clean TiN(100) vs. a-SiO₂ with 4.1 OH/nm², initial uptake of MoCl5 after the inhibitor 1,3-dimethylimidazol-2-ylidene (100 Pa; a layer with a one-molecule gap in each cell wherever it stays), precursor pressure of 10 Pa; transition-state theory on r²SCAN+rVV10 (no better than guessing on published processes) (remark: this method missed its lab check on sticking probabilities; first steps on ideal surfaces, not a film's selectivity; one patch of a glass that a learned potential made; the slab has a lower form; this approach missed its lab check on selectivity; uptake on SiO2 may be too low; uptake on TiN(100) may be too high); decades of uptake selectivity, TiN(100) over SiO₂, at 250 °C 1.0; decades of uptake selectivity, TiN(100) over SiO₂, at 400 °C 1.8; decades of uptake selectivity, TiN(100) over SiO₂, at 550 °C 2.2